{"formula": "InGaZnO4 (amorphous, bare surface)", "case": "C atom (bonded to 3 H and C; C-C 1.54 Å) of intact adsorbed GaEt3, surface coverage 0.86 nm⁻²", "xc": "PBEsol ΔSCF on r2SCAN+rVV10 geometries", "remark": "not checked against measurements; one small patch, and a learned potential made the glass; partly dissociated, with a bond stretched by over 18%; at best metastable, as a reacted form is lower", "shift in carbon 1s binding energy from that of carbon bonded to 3 H and one C in gaseous triethylgallium (TEG) [eV]": 0.47}
{"formula": "gaseous TiCl4(NH2Me)", "xc": "PBE0-D3(BJ)", "smallest Ti-Cl interatomic distance, central atom to ligand [Å]": 2.201, "max. Ti-Cl bond length (central atom to ligand) [Å]": 2.215, "central-atom-to-ligand Ti-N distance [Å]": 2.279, "IAO partial charge of the central Ti atom [e]": 1.22, "q_Bader(Ti), central atom [e]": 2.11}
{"formula": "orthorhombic antipolar HfO2 (space group No. 61, Pbca) containing uncompensated oxygen vacancies on 1.56% of the O sublattice", "case": "pseudomorphic to the polar phase's (111) plane biaxially strained by +2%, adopting its own minimum-energy orientation, Hf32O63 cell", "xc": "DFT (PBEsol)", "remark": "not checked against measurements", "shortest cell edge in the pseudocubic setting [Å]": 5.045, "intermediate pseudocubic lattice constant [Å]": 5.073, "largest pseudocubic lattice parameter [Å]": 5.262}
{"formula": "β-Si3N4(0001) with 6.0 NH2 and 6.0 NH per nm²", "case": "band of the Si-N stretch of NH2 bonded to Si (mixed with the motion of the slab's own bonds; one mode per cell) at the reacting site before the step N-H* + SiH2I2 → N-SiH2I* + HI, 1.5 nm² cell", "xc": "DFT (PBEsol)", "remark": "such values missed their lab check in r2SCAN+rVV10", "harmonic frequency [cm-1]": 821}
{"formula": "a-In–Ga–Zn–O with cation ratio In:Ga:Zn = 3:1:1", "case": "In atom (neighbours O at 2.08, 2.10, 2.11, 2.16, 2.29 and 2.58 Å; nearest metal Zn at 2.92 Å; 4.84 Å from the defect) at an O vacancy (charge +1; the missing O was bonded to 3 In; nearest metals In at 1.9 Å, In at 2.1 Å, In at 2.7 Å, Zn at 3.2 Å and In at 3.6 Å)", "xc": "r2SCAN meta-GGA", "remark": "not checked against measurements; a learned potential made the glass; this method's Ga and In couplings were 30 to 70% too small in two measured radicals; the isotropic part lacks core polarization; this form is never the stable one in HSE06", "isotropic part of the ¹¹⁵In hyperfine tensor [MHz]": 31.9, "smallest-magnitude principal value of the ¹¹⁵In hyperfine tensor [MHz]": 29.9, "¹¹⁵In HFCC (intermediate-magnitude principal component) [MHz]": 30.1, "largest-magnitude principal value of the ¹¹⁵In hyperfine tensor [MHz]": 35.5}
{"formula": "gaseous TiCl3(OiPr)", "case": "name: trichloro(isopropoxo)titanium", "xc": "binary-encounter-Bethe (BEB) theory on Hartree-Fock orbitals with an ωB97M-V threshold", "remark": "not checked against measurements; Hartree-Fock's electronic state may differ from DFT's", "total electron ionization cross section at 12 eV [Å²]": 0.115, "total electron ionization cross section at 15 eV [Å²]": 1.53, "total electron ionization cross section at 20 eV [Å²]": 6.23, "total electron ionization cross section at 30 eV [Å²]": 13.0, "total electron ionization cross section at 50 eV [Å²]": 18.9, "total electron ionization cross section at 70 eV [Å²]": 20.3}
{"formula": "α-Al2O3", "case": "Ir_{Al}, M_tot = 1 μ_B at q = -3, M_tot = 0 μ_B at q = -4", "xc": "HISS + one-dimensional multiphonon theory with HSE06 coupling", "remark": "one charge is never the lowest (negative U); an unsure charge correction; one vibration describes it poorly; the repulsion is overstated; such values missed their lab check badly, and real capture can be far faster", "electron capture cross-section σn at 300 K via direct multiphonon emission, defect charge q = -3 before capture [cm²]": 5.4e-19}
{"formula": "monoclinic ZrO2", "sg": "P2_1/c, monoclinic", "case": "(F_{O}–F_{i}) defect complex, global-minimum configuration found for each charge state", "xc": "HSE06 hybrid DFT", "remark": "not checked against measurements", "relaxation volume in charge state -1 with the Fermi level at the valence band maximum [Å³]": 1.9, "trace of the relaxation volume tensor for q = -1, EF at the CBM [Å³]": 2.5}
{"formula": "CHCHCHC* + O* → CCHCHC* + OH* on Rh(111)", "xc": "optB88-vdW//rev-vdW-DF2", "remark": "the same calculation in rev-vdW-DF2 missed its lab check", "ΔE‡ from the separately adsorbed reactants [eV]": 1.40}
{"formula": "Ru(0001), with a quarter layer of O in hcp hollows (2×2)", "case": "surface Ru atom (bonded to 9 Ru, and to Cl of the adsorbate; 1.2 Å below the adsorbate-free surface's top heavy atom) beside reacted HCl (split into Cl (on Ru) and H (on Ru)), coverage 0.99 per nm²", "xc": "r2SCAN ΔSCF on r2SCAN+rVV10 geometries", "remark": "other products may be lower", "Fermi-referenced Ru 3d5/2 XPS binding energy calibrated to a single measured peak [eV]": 279.59, "Ru 3d5/2 core-level shift with respect to the substrate line [eV]": -0.40, "Ru 3d5/2 initial-state shift vs. the substrate line [eV]": -0.33, "final-state component of the Ru 3d5/2 CLS (referenced to the substrate line) [eV]": -0.07}
{"formula": "gaseous HfCp2F⁻", "case": "singlet, anion of: bis(cyclopentadienyl)fluorohafnium", "xc": "ωB97X-D3(BJ)", "zero-point energy [eV]": 4.564}
{"formula": "the aqueous cleavage of the Sn-O bond of Sn(OH)3-OSn(OH)3 (a cluster model of SnO2) by HBr", "case": "3 further explicit waters, etchant at 1 mol/L, its parts already together, a path on which the metal first binds the new group", "xc": "B3LYP-D4/C-PCM", "remark": "this method missed its lab check; the metal has fewer neighbors than in many solids, so may react far more easily than its film; the metal may hold too few waters; ωB97M-V's barriers on metals are below measured ones; forms with a further bridge, which can be much lower, were left out", "increase in Gibbs energy at 25 °C across the pair of points setting the barrier in ωB97M-V [kJ mol⁻¹]": 46.3}
{"formula": "the gas-phase dissociation CrS3 → CrS2 + S", "xc": "r2SCAN-D4//ωB97X-D3(BJ)", "remark": "not checked against measurements", "bond dissociation energy (BDE) at 0 K [eV]": 3.50}
{"formula": "gas-phase ion-pair formation e⁻ + Mo(CO)(CNMe) → Mo(CNMe)⁻ + CO⁺ + e⁻", "case": "CNMe: methyl isocyanide", "xc": "CCSD(T)//ωB97X-D3(BJ)", "remark": "not checked against measurements; some of this molecule's thresholds have a large triples correction; a ground state's spin is unsure", "thermochemical threshold at 0 K [eV]": 14.53}
{"formula": "monoclinic (P21/c) Hf0.5Zr0.5O2", "case": "stress-free, one quasi-random Hf16Zr16O64 cell", "xc": "DFT-LDA", "remark": "not checked against measurements", "mean optical dielectric constant": 5.14}
{"formula": "cyclo[CH(SiH2)CHCHCHCH] adsorbed on Si-terminated TaSi2(10-12)", "xc": "rev-vdW-DF2", "remark": "this method missed its lab check", "energy of formation from SiH4(g), CH4(g) and H2(g) [eV]": 3.94}
{"formula": "Si(100)-(2×1) with one OH and one H on each dimer, all OH on the same side of the dimer row", "case": "etch step (*Si)2(*SiH)Si(OH) + HBr(g) → (*Si)2SiBr(OH) + *SiH2 (HBr breaking the Si-Si dimer bond), surface area of 1.18 nm² per cell", "xc": "ωB97M-V//r2SCAN+rVV10", "remark": "not checked against measurements", "adsorption energy E_ads prior to reaction, with negative values for exothermic adsorption [eV]": -0.39, "E(product) − E(separated reactants) [eV]": -1.15}
{"formula": "amorphous oxide of In and Ga in the atomic ratio 1:2", "case": "O atom (bonded to 3 Ga; 3.19 Å from the defect) at an O vacancy holding one H (charge -1; as H on metal; the missing O was bonded to 2 In and 2 Ga; nearest metals Ga at 1.9 Å, Ga at 2.4 Å, In at 2.5 Å, In at 2.6 Å and In at 2.7 Å)", "xc": "HSE06 on r2SCAN geometries", "remark": "such values missed their lab check; a learned potential made the glass; metals trap two of the electrons, and in HSE06 such forms are almost never as stable as charge +1; the sign means little, as η is near 1", "¹⁷O QCC (C_Q) [MHz]": -4.88}
{"formula": "the reaction Mo(CH2CHCH2)Cp(CO)2* → Mo(CH2CHCH)Cp(CO)2* + H* on Mo(110) precovered with 4.6 H per nm²", "case": "1.75 nm² cell", "xc": "harmonic transition-state theory on r2SCAN+rVV10//rev-vdW-DF2", "remark": "the same calculation in rev-vdW-DF2 missed its lab check on clean surfaces' barriers; may be too fast, as any rise to the separated fragments isn't counted", "log10 of the reactive sticking coefficient at 300 °C, neglecting site blocking by the layer": 0.0}
{"formula": "amorphous oxide of In and Zn in the atomic ratio 1:3", "case": "In atom (neighbours O at 2.12, 2.12, 2.13, 2.16 and 2.30 Å; nearest metal Zn at 2.86 Å; 4.74 Å from the defect) at an O vacancy (charge +1; the missing O was bonded to 2 In and 2 Zn; nearest metals Zn at 1.8 Å, Zn at 2.3 Å, In at 2.4 Å, In at 2.6 Å and Zn at 2.8 Å)", "xc": "LAK on r2SCAN geometries", "remark": "a learned potential made the glass; it may ionize in a larger cell; this form is never the stable one in HSE06", "atomic s spin population ρs in the PAW sphere [electrons]": 0.005, "l = 1 projected spin population in the atom's PAW augmentation sphere [electrons]": 0.001, "local d spin magnetization in the PAW sphere [electrons]": 0.000}
{"formula": "gaseous SiCl(SH)⁺", "case": "doublet, cation of: chloro(sulfanyl)silicon", "xc": "ωB97X-D3(BJ)", "harmonic frequency ω_1 (of 6 modes, lowest first) [cm-1]": 168, "harmonic frequency ω_2 (of 6 modes, lowest first) [cm-1]": 325, "harmonic frequency ω_3 (of 6 modes, lowest first) [cm-1]": 533, "harmonic frequency ω_4 (of 6 modes, lowest first) [cm-1]": 701, "harmonic frequency ω_5 (of 6 modes, lowest first) [cm-1]": 800, "harmonic frequency ω_6 (of 6 modes, lowest first) [cm-1]": 2694}
{"formula": "gas-phase dissociative ionization e⁻ + AlMe3(OMe2) → AlMe3 + Me2O⁺ + 2 e⁻", "xc": "PBE0-D3(BJ)//ωB97X-D3(BJ)", "remark": "not checked against measurements", "thermochemical threshold at 0 K [eV]": 10.37}
{"formula": "polar orthorhombic (Pca21) ZrO2 with Si on 6.25% of the cation sites", "case": "(111) film at +1% biaxial strain, one quasi-random Zr30Si2O64 cell, single domain, axis 1 the long one and 3 along the polarization as counted from fluorite", "xc": "r2SCAN+rVV10", "remark": "not checked against measurements; the polar phase is strongly distorted", "e33 [C m⁻²]": -1.36, "e31 [C m⁻²]": -1.31, "e32 [C m⁻²]": -1.52, "e15 [C m⁻²]": -0.15, "e24 [C m⁻²]": 0.97}
{"formula": "ordered Sc0.125Al0.875N", "sg": "Cm, monoclinic", "case": "Na_{i}, ordered alloy", "xc": "DD-RSH-CAM", "remark": "a lower state may be missing; the carriers may be the host's own; this method missed its lab check on levels", "ZPL (h⁺ capture at q = 0) [eV]": 5.57, "relaxation energy for hole capture in charge state 0 [eV]": 1.16, "⟨ħω⟩ (h⁺ capture, initial q = 0) [meV]": 70, "lower bound on the Huang–Rhys factor S for hole capture in charge state 0": 16.6, "classical barrier for nonradiative hole capture in charge state 0 [eV]": 4.17, "emission peak energy for radiative hole capture in charge state 0 [eV]": 4.40}
{"formula": "elementary step Mo(NH)(PF3)* → Mo(NH)* + PF3* on the Mo/N termination of β-Mo2N(001)", "xc": "harmonic transition-state theory on RPBE//rev-vdW-DF2", "remark": "an earlier saddle may be higher; no saddle was found on the path; further bonds break past the saddle", "log10 of the forward rate constant in s⁻¹ at 200 °C": 7.4, "log10 of the forward rate constant in s⁻¹ at 300 °C": 8.5, "log10 of the forward rate constant in s⁻¹ at 400 °C": 9.3}
{"formula": "gaseous SiCl3(OtBu)", "xc": "PBE0-D3(BJ)", "smallest Si-Cl interatomic distance, central atom to ligand [Å]": 2.025, "max. Si-Cl bond length (central atom to ligand) [Å]": 2.039, "central-atom-to-ligand Si-O distance [Å]": 1.596, "IAO partial charge of the central Si atom [e]": 1.31, "q_Bader(Si), central atom [e]": 3.06}
{"formula": "Co", "sg": "P6_3/mmc, hexagonal", "case": "cleavage through a sheet of Pd on Co sites in the (0001) plane, Γ_Pd = 4.78 nm⁻² (1 per 4 primitive 2D cells), cell charge q = 0, cleaved between atomic planes spaced by 1.98 Å", "xc": "DFT (PBEsol)", "remark": "not checked against measurements", "energy per unit cross-sectional area to cleave into two relaxed surfaces [J/m2]": 4.55}
{"formula": "homogeneous gas-phase protolytic reaction between Ga(C2H5)3 and CH3OH producing Ga(C2H5)2(CH3O) and C2H6", "xc": "ωB97M-V//ωB97X-D3(BJ)", "κ_Eck at 100 °C for the highest-lying TS": 3.6, "κ_Eck at 200 °C for the highest-lying TS": 2.2, "κ_Eck at 300 °C for the highest-lying TS": 1.7, "κ_Eck at 400 °C for the highest-lying TS": 1.5}
{"formula": "gas-phase dissociation SiCl3(Me-amd) → SiCl3 + Me-amd", "case": "Me-amd: N,N'-dimethylacetamidinato", "xc": "B2GP-PLYP-D3(BJ)//ωB97X-D3(BJ)", "remark": "not checked against measurements", "bond dissociation energy (BDE) at 0 K [eV]": 4.45}
{"formula": "alpha-GaN", "case": "Cd_{Ga}, defects of charge -1, no scattering by free electrons or holes, mean over crystal directions", "xc": "r2SCAN + T-matrix and Boltzmann transport", "remark": "this method missed its lab check on dopants that give free carriers; the defect's scattering is probably a little low", "lattice thermal conductivity κL (300 K, 1e17 defects/cm³) [W/(m K)]": 240, "κL at 300 K with 1 × 10¹⁸ defects/cm³ [W/(m K)]": 235, "phonon contribution to the thermal conductivity at 300 K with 1 × 10¹⁹ defects per cm³ [W/(m K)]": 205, "kph (300 K, defect conc. 1e20 cm⁻³) [W/(m K)]": 121, "phonon thermal conductivity at 300 K and a defect density of 1 × 10²¹ cm⁻³ [W/(m K)]": 47.6}
{"formula": "gas-phase oxidative-addition pathway from IrCl(CO)2 + SiH4 to IrH(SiH3)Cl(CO)2", "xc": "ωB97X-D3(BJ)", "ΔS_rxn at 298 K and 1 bar [J/(mol K)]": -145.8, "ΣZPE(products) − ΣZPE(reactants) [kJ mol⁻¹]": 7.4}
{"formula": "Al,Ce-codoped m-Hf0.5Zr0.5O2 (P21/c), 6.25% Al and 3.12% Ce per cation site, compensating V_O on 1.56% of O sites", "case": "σ = 0, single SQS configuration, Zr15Hf14Al2CeO63", "xc": "DFT (PBEsol)", "remark": "not checked against measurements", "mean optical dielectric constant": 5.13}